Simulation summary

RPBE//rev-vdW-DF2 run on MoH2/Mo(110) (remark: the same calculation in rev-vdW-DF2 missed its lab check) finished: ΔE_form with Mo(s) and H2(g) as reference states = -0.02 eV
DFT (r2SCAN) run on O-site F dopant in low-density a-InGaZnO4 (5.53 g/cc), O site with Ga–O = 1.91 Å and Zn–O = 2.01, 2.03, 2.19 Å before defect formation, EF = E_CBM, chemical potentials from ½F2 and ½O2 (remark: a learned potential made the glass; not checked against measurements; one site in one model; in a larger cell the conduction band may take its electrons) finished: defect formation energy E^f[X^q] for q = -1 = 0.03 eV
optB88-vdW//rev-vdW-DF2 run on Ru(tmm)(CO)2 adsorbed on Ru(10-15), tmm: trimethylenemethane (remark: the same calculation in rev-vdW-DF2 missed its lab check) finished: ΔE_form (ref. Ru(s), CH4(g), H2O(g), H2(g)) = 3.84 eV